First-principles data

Q: What does r2SCAN+D3(BJ) give for Pd3Rh3ScY5 (Imm2) (remark: doubtful: it includes the strain energy of another functional's geometry)?
A: The energy of mixing from Sc2RhPd and Y2RhPd in the Fm-3m structure is 15.18 meV/atom.